Simulation summary

formula  space group  method  remark  formation energy [eV per atom]
Zn2NCl  #160  revTPSS  doubtful: it includes the strain energy of another functional's geometry  -0.21
rubidium strontium chloride (RbSrCl3)  #127  PBE+D3(BJ)+SOC  doubtful: it includes the strain energy of another functional's geometry  -2.57
GeSi2N4  #11  PET-MAD-S 1.6 (machine-learned potential)  -  -0.93
Zn3WN4  Pmn21  rev-vdW-DF2  -  -0.43
HfSSe  #11  PBE+D3(BJ)  -  -1.51
bismuth tantalum niobium oxide (Bi2TaNbO8)  #6  PBEsol  -  -2.09
RhAuPb4  I422  PET-OMAD-S (machine-learned potential)  -  -0.05
Mn3Co3AsSbP  #174  LDA  doubtful: it includes the strain energy of another functional's geometry  -0.21